Simulation summary

crystal  symmetry  case  theory  thermopower S with 1e+18 carriers/cm³ at 600 K [μV/K]  thermopower S with 1e+19 carriers/cm³ at 600 K [μV/K]  thermopower S with 1e+20 carriers/cm³ at 600 K [μV/K]  thermopower S with 1e+21 carriers/cm³ at 600 K [μV/K]
Cu2Te3Ti  C2/m  negative charge carriers (e⁻)  HSE06 + spin-orbit coupling  -8  -290  -221  -52
wurtzite MgTe  P63mc  electrons  r²SCAN + spin-orbit coupling  -398  -219  -154  -99